Q: What does r2SCAN-D4//ωB97X-D3(BJ) give for the reaction RuH(CO)(g) + e⁻ → Ru(CO)⁺(g) + H(g) + 2e⁻ (remark: not checked against measurements)?
A: The thermodynamic threshold (T = 0 K) is 10.63 eV.

Task: estimate the r2SCAN + transition-state theory with r2SCAN vibrations result for Mo vacancy in Al8Mo3 (C2/m) (cell with β = 101°) (remark: this method missed its lab check on diffusion in compounds; a lower path may exist; uses lower magnetic states in which it wasn't relaxed).
Answer: log10(D_defect,c / cm² s⁻¹) at 300 °C -38.4

Task: estimate the ωB97M-V//PBE0-D3(BJ) result for the gas-phase reaction SbI3 + H2O → SbI2(OH) + HI (remark: not checked against measurements; the barrier from the reactants' complex may be much higher).
Answer: enthalpy of activation, ΔH‡, at T = 298 K for a single step, with separated reactants as the zero of enthalpy 63.7 kJ/mol, Δ‡G (one step, 298 K, 1 bar, from separated reactants) 105 kJ/mol, Δ‡G (one step, 500 K, 1 bar, from separated reactants) 134 kJ/mol and Δ‡G (one step, 700 K, 1 bar, from separated reactants) 162 kJ/mol

Q: What does HSE06 (partly with r2SCAN force constants) + T-matrix and Boltzmann transport give for Li at an interstitial site in alpha-Al2O3 (q = +1, defect density 1×10²⁰ cm⁻³, without phonon-carrier scattering, orientational average) (remark: the same calculation in r2SCAN missed its lab check on dopants that give free carriers; the defect's scattering is probably a little low)?
A: The κ_L (300 K, massless defect, IFC perturbation only) is 34.6 W m⁻¹ K⁻¹.

Q: What does rev-vdW-DF2 give for AlBr2(ads) → AlBr(ads) + Br(ads) on Al-terminated γ-TiAl(110) (remark: this method puts whole depositions too far uphill)?
A: The reaction energy E_rxn, non-interacting separate adsorbates is 0.22 eV.

Task: estimate the GGA-PBEsol result for hexagonal Re2C (P6_3/mmc, no. 194) (r2SCAN-relaxed structure).
Answer: resistivity–mean free path product for transport along a, constant-λ approximation 15.9 ×10⁻¹⁶ Ω m², resistivity–mean free path product for transport along c, constant-λ approximation 6.66 ×10⁻¹⁶ Ω m² and ρλ (constant λ, from direction-averaged σ) 10.9 ×10⁻¹⁶ Ω m²

Task: estimate the rev-vdW-DF2 result for CCHCHCHCHC adsorbed on Ru(10-15).
Answer: net adsorbate charge (Bader partitioning of the electron density) -1.18 e, adsorption-induced work function shift Δφ for a surface area of 1.35 nm² per adsorbate -0.40 eV and highest-frequency harmonic mode of the adsorbate 3041 cm-1

Q: What does r²SCAN give for an O atom (bonded to 2 In and 2 Zn; 2.79 Å from the defect) at an O vacancy holding one H (charge -1; as H on metal; the missing O was bonded to 2 In and 1 Ga; nearest metals Ga at 1.7 Å, In at 1.9 Å, Ga at 3.3 Å, Zn at 3.6 Å and In at 3.7 Å) in low-density amorphous InGaZnO4 (4.75 g/cm³) (remark: not checked against measurements; a learned potential made the glass; it may ionize in a larger cell; metals trap two of the electrons, and in HSE06 such forms are almost never as stable as charge +1; without the cell's charged background, about 0.2 eV higher per unit of positive charge; with the core hole its sign may differ)?
A: The initial-state O 1s core-level shift (CLS) from the mean O binding energy in the defect-free film is -0.51 eV and the defect-induced initial-state shift in the O 1s binding energy of the same atom is -0.21 eV.

Task: estimate the HSE06 on r2SCAN geometries result for an O atom (bonded to 3 Ga; 3.68 Å from the defect) at an O vacancy holding two H (charge 0; as two H on metals; the missing O was bonded to 3 Ga; nearest metals Ga at 1.7 Å, Ga at 1.9 Å, Ga at 2.1 Å, Ga at 2.9 Å and Ga at 3.2 Å) in non-crystalline Ga2O3 (remark: such values missed their lab check; a learned potential made the glass).
Answer: ¹⁷O QCC (C_Q) 6.08 MHz

Task: estimate the r2SCAN+rVV10 result for octafluorocyclobutane adsorbed on bare Co(0001) (coverage 1.19 per nm², intact) (remark: this method missed its lab check).
Answer: binding energy to the surface (negative if bound) -0.41 eV

Q: What does r2SCAN on r2SCAN+rVV10 geometries give for the reaction Si-O + HF → Si-F + H-O of one molecule with one Si-O bond in compacted amorphous SiO2 (lowest among the bonds of this kind examined) (remark: barely checked against measurements; the glass is a bond-switching model; probably about 0.2 eV too low, to judge by coupled cluster on molecules)?
A: The transition state energy E_TS (referenced to the free gas and pristine glass) is 0.40 eV.

Q: What does r2SCAN ΔSCF on r2SCAN+rVV10 geometries give for a surface O atom (bonded to O and 3 Hf; 2.2 Å below the adsorbate-free surface's top heavy atom; one of 2 alike) beside reacted ClF3 (split into ClF2 (on Hf) and F (on Hf)) on (-111)-oriented monoclinic HfO2 after surface hydroxylation (2.3 × 10¹⁴ terminal and 2.3 × 10¹⁴ bridging OH groups/cm²) (adsorbed at a surface density of 0.76 × 10¹⁴ per cm²) (remark: its lab check passed, but had no case like this; other products may be lower)?
A: The O 1s BE shift from the substrate line (initial-state part only) is 2.19 eV.

Task: estimate the r2SCAN molecular dynamics result for the recoil ejection of SiCl from the surface of Si(111), with one H on each top Si atom, then modified (H replaced by Cl: 7.8 per nm²) (kick along the outward normal to the group SiCl as a whole, which has 3 Si-Si bonds to the surface and whose Si lies 2.06 Å below the highest atom, 1.15 nm² cell at 0 K, one trajectory after a recoil of 8.435 eV).
Answer: atomic-sphere magnetic moment of the SiCl group at t = 10.16 fs 0.00 Bohr magnetons, atomic-sphere magnetic moment of the SiCl group at t = 21.43 fs 0.00 Bohr magnetons, atomic-sphere magnetic moment of the SiCl group at t = 36.61 fs 0.00 Bohr magnetons, atomic-sphere magnetic moment of the SiCl group at t = 53.55 fs 0.15 Bohr magnetons, atomic-sphere magnetic moment of the SiCl group at t = 78.44 fs 0.10 Bohr magnetons and atomic-sphere magnetic moment of the SiCl group at t = 106.33 fs 0.12 Bohr magnetons

Task: estimate the HISS result for a La vacancy defect in hexagonal La2O3 (total magnetic moment 1 μB for q = -2 and 0 μB for q = -3) (remark: one charge is never the lowest (negative U); such barriers missed their lab check, and real ones can be far lower).
Answer: classical barrier to electron trapping by the defect in charge state -2, from configuration-coordinate curves 1.32 eV

Q: What does r2SCAN+rVV10 give for wurtzite Al0.75Sc0.25N with Hf on 6.25% of the cation sites and compensating vacancies on 2.08% of the cation sites ((0001) film at +2% biaxial strain, one quasi-random Al32Sc12Hf3N48 cell, single domain) (remark: this method missed its lab check; functionals disagree widely)?
A: The out-of-plane d33,f of a substrate-clamped film is 19.24 pm/V.

Q: What does ωB97M-V//ωB97X-D3(BJ) give for electron ionization of gaseous AlF with loss of a neutral fluorine atom to leave Al⁺ + 2e⁻ (remark: not checked against measurements)?
A: The thermodynamic threshold (T = 0 K) is 12.67 eV.

Q: What does r2SCAN + a Boltzmann size-effect model give for hexagonal Re3N (P-6m2, no. 187) ((10-11) single crystal, transport along [-12-10], fully diffuse surface scattering (p = 0)) (remark: not checked against measurements; its bulk resistivity comes from a calculation that missed its lab check)?
A: The film resistivity ρ at t = 5 nm, T = 295 K is 27.0 μΩ-cm, the film resistivity ρ at t = 10 nm, T = 295 K is 21.9 μΩ-cm and the film resistivity ρ at t = 20 nm, T = 295 K is 19.2 μΩ-cm.

Task: estimate the HISS result for an O vacancy with added N near the interface of amorphous Al2O3 on bixbyite In2O3(001) (5.2 Å into the amorphous Al2O3 from interface 1) (remark: one site in one model; a nearby site is lower; a lower state of another sort isn't counted; a lower structure may be missing; the passivant doesn't stay bonded at the defect; includes a wider rearrangement of the stack; not checked against measurements).
Answer: energy change on passivation, with atoms drawn from or returned to molecular N2 and the Fermi energy at the bandgap center of bixbyite-phase In2O3 (negative if energy is released) -1.71 eV and passivation reaction energy (negative if exothermic) from NH3, releasing 3/2 H2 (Fermi level at mid-gap of bixbyite In2O3) -0.48 eV

Task: estimate the transition-state theory on r2SCAN+rVV10 result for MoOCl4 adsorbed on a full inhibitor layer of trimethoxy(propyl)silane (bound by Si(nPr)(OMe)3 → SiC5H13O2* + CH2O* + ½ H2; 2.0 per nm²), less one molecule per cell, on clean Mo(110) (1.54 nm² surface unit cell, gas-phase pressure of 10 Pa) (remark: not checked against measurements; with estimated vibrations).
Answer: log10 θ_eq of the intact molecule at 400 °C, neglecting reactions 0.0

Task: estimate the transition-state theory on RPBE//r2SCAN+rVV10 result for the reaction N-SiH(NMe2)2* + NH3 → N-SiH(NH2)(NMe2)* + HNMe2 (co-reactant's ligand exchange; following N-H* + SiH(NMe2)3 → N-SiH(NMe2)2* + HNMe2; the grafted Si is bonded to one NH of the surface) on β-Si3N4(0001) with 6.0 NH2 and 6.0 NH per nm² (1.50 nm² cell) (remark: r2SCAN+rVV10 missed its lab check on barriers).
Answer: base-10 logarithm of the per-site rate (s⁻¹, per free site) of barrier crossing from the gas at 1 Torr and 100 °C -22.7, base-10 logarithm of the per-site rate (s⁻¹, per free site) of barrier crossing from the gas at 1 Torr and 200 °C -17.7, base-10 logarithm of the per-site rate (s⁻¹, per free site) of barrier crossing from the gas at 1 Torr and 300 °C -14.3 and base-10 logarithm of the per-site rate (s⁻¹, per free site) of barrier crossing from the gas at 1 Torr and 400 °C -12.0

Task: estimate the r²SCAN result for Pb at the Al position in zinc-blende AlAs.
Answer: net atomic charge of Pb from Bader analysis, defect charge state +1 0.61 e

Task: estimate the r2SCAN+rVV10 with PBEsol's Born charges and ε∞ result for Be-doped rock-salt MgO (4 Be replacing Mg in 16 formula units) (one quasi-random cell, (111) film clamped to the lattice of TiN, space group P1, pseudocubic axes a ≤ b ≤ c, single domain at 0 K and fixed strain) (remark: this method missed its lab check; for one orientation of the dopants; r2SCAN+rVV10 misses the rise in permittivity seen in real (Be,Mg)O films).
Answer: smallest principal static dielectric constant ε_s,min 9.15, intermediate principal static relative permittivity 9.66 and max. principal static k-value 11.3

Q: What does DD-r2SCAN give for the complex formed by a Ga vacancy defect and Sn at the Ga position in wurtzite GaN (P6_3mc, no. 186) (total magnetic moment 1 μB for q = -1 and 0 μB for q = -2) (remark: such values missed their lab check)?
A: The PL FWHM (0 K, electron capture, initial charge -1) is 0.44 eV and the 0 K emission peak width (FWHM) for capture of a VBM hole by the -2 charge state is 0.39 eV.

Q: What does r2SCAN + transition-state theory with a kT/h prefactor give for oxygen vacancy near the a-SiO2/a-InGaZnO4 interface (0.8 Å into the amorphous InGaZnO4 from interface 1, total charge +2, reaction: among the atoms of H in the O vacancy + H on a nearby anion, a step that breaks In-O, Zn-O, Zn-O, O-H and Si-H and forms Ga-O, In-O, Zn-O, O-H and Si-H) (remark: one path at one site in one model; a more direct path may be much lower; more than one step, with one saddle converged; not checked against measurements)?
A: The log10 of the ZPE-corrected reverse rate constant in s⁻¹ at 125 °C is 2.3 and the log10 of the ZPE-corrected reverse rate constant in s⁻¹ at 400 °C is 6.9.